Simulation summary

Within HISS, Hf$_{4}$TaN$_{4}$ in I4/m (remark: without LO-TO splitting) is found to have a highest zone-center phonon of 593 cm-1.
ScYSe3 in P21/m was studied in HSE (remark: without LO-TO splitting), where its highest zone-center phonon equals 298 cm-1.
Within GGA-PBEsol, In$_{3}$PSb$_{2}$ in P4/mmm (remark: without LO-TO splitting) is found to have a highest zone-center phonon of 118 cm-1.
Within GGA-PBEsol, Cr$_{7}$Ga in I4/mmm (remark: doubtful; without LO-TO splitting) is found to have a highest zone-center phonon of 329 cm-1.
Mg2MoO4 in C2/c was studied in PET-OMat-S+D3(BJ) (machine-learned potential) (remark: without LO-TO splitting), where its highest zone-center phonon equals 746 cm-1.
Within BEEF-vdW, Pt$_{2}$RhAl$_{3}$ in P4/mmm (remark: without LO-TO splitting) is found to have a highest zone-center phonon of 332 cm-1.
In$_{5}$AlP$_{4}$Sb$_{2}$ in P3m1 was studied in GGA-PBEsol (remark: without LO-TO splitting), where its highest zone-center phonon equals 414 cm-1.
Within r²SCAN, Co$_{2}$Ga$_{2}$Sn in P$\bar{3}$m1 (remark: without LO-TO splitting) is found to have a highest zone-center phonon of 274 cm-1.
Within r²SCAN, MgAuSb in F$\bar{4}$3m (-2% biaxial strain in the (001) plane) (remark: without LO-TO splitting) is found to have a highest zone-center phonon of 207 cm-1.
Within Stillinger-Weber (force field), Cd$_{2}$Hg$_{3}$S$_{2}$Te$_{3}$ in Cm (remark: without LO-TO splitting) is found to have a highest zone-center phonon of 344 cm-1.
Within GGA-PBEsol, Pd$_{2}$AuSn in P4/mmm (remark: without LO-TO splitting) is found to have a highest zone-center phonon of 190 cm-1.
Within LDA, L12 TiPd$_{3}$ in Pm$\bar{3}$m (remark: without LO-TO splitting) is found to have a highest zone-center phonon of 227 cm-1.
Within HSE, TiNbPb$_{2}$As$_{2}$ in P4mm (remark: without LO-TO splitting) is found to have a highest zone-center phonon of 278 cm-1.
Fe$_{2}$CoAlC in P4/mmm was studied in PET-OMat-S (machine-learned potential) (remark: without LO-TO splitting), where its highest zone-center phonon equals 677 cm-1.
CrMn$_{2}$AlB$_{4}$ in Pmmm was studied in HSE12s (remark: without LO-TO splitting), where its highest zone-center phonon equals 927 cm-1.
CrCo$_{2}$Ni$_{9}$ in P4/mmm was studied in MEAM (force field) (remark: without LO-TO splitting), where its highest zone-center phonon equals 311 cm-1.
Within GFN1-xTB (tight binding), Ga$_{6}$NP$_{4}$As in P3m1 (remark: without LO-TO splitting) is found to have a highest zone-center phonon of 414 cm-1.
AgMgInTe3 in Cm was studied in MACE-MPA-0 (machine-learned potential) (remark: without LO-TO splitting), where its highest zone-center phonon equals 231 cm-1.
Within GGA-PBEsol, TiSiO$_{4}$ in Cmmm (remark: without LO-TO splitting) is found to have a highest zone-center phonon of 849 cm-1.
HgIn$_{4}$P$_{4}$Se in R3m was studied in PET-OMat-S (machine-learned potential) (remark: without LO-TO splitting), where its highest zone-center phonon equals 311 cm-1.
Within r²SCAN, MnWN$_{2}$ in P6$_{3}$/mmc (remark: doubtful; without LO-TO splitting) is found to have a highest zone-center phonon of 675 cm-1.
VNb$_{9}$ in P4/mmm was studied in GFN1-xTB (tight binding) (remark: without LO-TO splitting), where its highest zone-center phonon equals 203 cm-1.
Within GGA-PBEsol, CoNi$_{6}$Sb in P4/mmm (remark: without LO-TO splitting) is found to have a highest zone-center phonon of 277 cm-1.
Within GGA-PBEsol, Sc$_{2}$AlSb in Cmcm (remark: without LO-TO splitting) is found to have a highest zone-center phonon of 347 cm-1.